{"formula": "MgSn₂WO₆", "sg": "R3", "xc": "hybrid DFT (HSE06)", "volume [Å³ per atom]": 17.8}